First-principles data

At the TASK level, V_O defect in the interface region of Al$_2$O$_3$ on Al$_{0.25}$Ga$_{0.75}$N(0001) (1.1 Å inside the amorphous Al$_2$O$_3$ from interface 1, where it meets the Ga face (0001) of Al$_{0.25}$Ga$_{0.75}$N, site with bonds to 2 Al and 1 Ga) (remark: one site in one model; a metastable level in HSE06; a lower structure may be missing; the same calculation in HSE06 missed its lab check) shows a (+2/+1) charge transition level above the VBM of Al$_{0.25}$Ga$_{0.75}$N of 2.04 eV.
At the DFT-r2SCAN level, interstitial H near the interface of Si3N4 on the polar faces of Al0.25Ga0.75N (1.2 Å into the Al0.25Ga0.75N from interface 1, the metal face, (0001), of Al0.25Ga0.75N against Si3N4, bonded to 1 N at charge +1, bonded to 2 Al + 1 Ga at charge -1) (remark: one site in one model; its depth differs with its charge; the same calculation in HSE06 missed its lab check) shows a (+1/-1) charge transition level above the VBM of Al$_{0.25}$Ga$_{0.75}$N of 2.42 eV.